Computed values

formula  theory  remark  thermodynamic threshold energy at 0 K [eV]
gas-phase dissociative electron attachment e⁻ + SbH2Et → SbH2 + C2H5⁻  B2GP-PLYP-D3(BJ)//ωB97X-D3(BJ)  not checked against measurements  2.55